DFT results

one Mn atom on free-standing monolayer 1T-ZrS2 with one S vacancy in the upper face, where it lands from below; r2SCAN+rVV10 (remark: the spin state depends on the k-mesh); Hirshfeld moment of Mn: 3.31 μB; net spin moment: 1 μB
Fe (Im-3m), Mn on Fe's site at the 1/2⟨111⟩ edge dislocation, Burgers vector 1/2⟨111⟩, line along ⟨112⟩, glide plane (110), one defect per 7.0 Å of line; RPBE (remark: functionals differ widely in iron); Hirshfeld moment of Mn (in the bulk): 2.46 μB